First-principles data

Task: estimate the r²SCAN+rVV10 result for Pd3Se8 (space group R-3).
Answer: formation energy -0.24 eV/atom

Q: What does HSE06 give for MoPrO4Br (space group C2/m)?
A: The volume is 19.6 Å³/atom.

Q: What does r2SCAN give for a sulfur interstitial in Zr3Y5N8 (space group R-3m) (remark: with one N atom pushed out of its site, with the framework broken)?
A: The binding energy of one added S atom is -3.16 eV.

Q: What does r2SCAN give for SnMg2GeN4 (space group Pmn21)?
A: The volume is 12.7 Å³/atom.

Task: estimate the r2SCAN result for the (011) surface of Ga3Ir(NO2)4(NO3)16 (space group P1) (remark: perhaps lowered by a distortion).
Answer: surface energy 0.10 J/m2

Task: estimate the r2SCAN result for Ag16Mg7ZnGe8O32 (space group I-4).
Answer: formation energy -1.44 eV/atom

Q: What does r²SCAN+rVV10 give for Al5Ru6Ge (space group Cmmm)?
A: The bulk modulus is 232 GPa.

Task: estimate the r2SCAN result for Pt2AgSe4 (space group P2/m).
Answer: electronic permittivity by r2SCAN 16.44

Q: What does r2SCAN give for Au3Sr2As (space group Imm2)?
A: The density is 9.27 g/cm³, the energy above competing phases is 32 meV/atom, the cohesive energy is 3.67 eV/atom and the states at Fermi level is 0.20 per eV per atom.

Q: What does r2SCAN give for Pd6Ca2Sb (space group R-3m)?
A: The density is 8.12 g/cm³, the energy above competing phases is 59 meV/atom, the cohesive energy is 4.08 eV/atom and the states at Fermi level is 0.48 per eV per atom.

Task: estimate the r2SCAN result for Ti3Ge2 (space group P4/mbm).
Answer: formation energy -0.70 eV/atom

Task: estimate the r2SCAN result for GaZn2Ti (space group P4/mmm).
Answer: volume 14.7 Å³/atom

Task: estimate the r2SCAN result for Ag17Pt9Si (space group R3m).
Answer: net magnetic moment 0.00 μB/atom

Task: estimate the r2SCAN result for LiKSi2O5 (space group P21).
Answer: formation energy -2.80 eV/atom

Task: estimate the HSE06 result for Rb2In2B2P4O18H2 (space group P-1).
Answer: theoretical least direct gap 6.29 eV

Task: estimate the learned potential, on a structure that it relaxed and DFT didn't result for a (010) slab of TiGeTe4 (space group Cmc21) (slab: large).
Answer: adsorption energy of H by a learned potential, on a structure that it relaxed and DFT didn't 1.05 eV

Q: What does r2SCAN give for Zr7PdO16 (space group P1)?
A: The bulk modulus is 140 GPa.

Q: What does r²SCAN, at 300 K with vibrations give for Ga3Zn3Ti (space group R-3m)?
A: The volume at 300 K with vibrations by r2SCAN is 16.71 Å³ per atom.

Task: estimate the HSE06 result for Zn2GeS4 (space group I-4).
Answer: net magnetic moment 0.00 μB/atom

Q: What does derived from HSE06, and from the study of doping limits (r²SCAN+rVV10, against HSE06's band edges) give for PdNd2Te3 (space group Pnma)?
A: The span between the two doping limits is 1.83 eV.

Task: estimate the HSE06 result for Bi3PdTa12O36 (space group P1).
Answer: theoretical band gap 1.67 eV

Q: What does r²SCAN, against HSE06's band edges give for a gold substitutional on mercury in In2HgCu2S5 (space group Cm)?
A: The defect's deepest level, from the nearer band edge is 0.30 eV, the defect's acceptor level, above the valence-band top is 0.45 eV, the defect's classical barrier to capture is 0.40 eV and the peak energy of the acceptor's emission is 0.36 eV.

Task: estimate the r²SCANh result for LiLa20Ag3S32 (space group I-4).
Answer: theoretical band gap 2.50 eV

Q: What does r2SCAN give for Ag16Be7PdGe8S32 (space group C2)?
A: The shear modulus is 20 GPa and the Young's modulus is 55 GPa.

Task: estimate the DD-r²SCANH with spin-orbit coupling result for Te3SeO8 (space group P-1).
Answer: excess of the least direct gap over the band gap by DD-r2SCANH 0.04 eV

Q: What does r²SCAN (on a learned potential's structures, which DFT didn't relax again where its forces were small, with any size correction from that potential's own relaxations) give for MgBaO2 (space group P3121)?
A: The migration barrier for O by vacancies along the easiest path is 1.06 eV.

Task: estimate the the study of doping limits (r²SCAN, against HSE06's band edges) result for Zn2Si2AsP3 (space group C2).
Answer: n-type doping limit below the conduction-band bottom 0.13 eV, p-type doping limit above the valence-band top -0.09 eV and higher doping limit 0.13 eV

Q: What does RPBE give for the (001) surface of TiNbB2 (space group Amm2)?
A: The adsorption energy of N by RPBE is -2.52 eV.

Q: What does r²SCAN+U give for FeLa2LiO6 (space group R-3)?
A: The volume is 11.3 Å³/atom.

Q: What does r2SCAN give for the (11-20) surface of CePt2Au3 (space group P6/mmm) (slab: large)?
A: The adsorption energy of H by r2SCAN is -0.26 eV, the adsorption energy of CO by r2SCAN is -1.38 eV and the adsorption energy of H less that of CO by r2SCAN is 1.12 eV.

Q: What does r2SCAN give for a (011) slab of Ti8NiCa3F40 (space group Cm)?
A: The surface energy is 0.21 J/m2.

Q: What does r2SCAN give for AlCo2Ge (space group Fm-3m)?
A: The energy of the cheapest swap of two unlike atoms is 0.09 eV.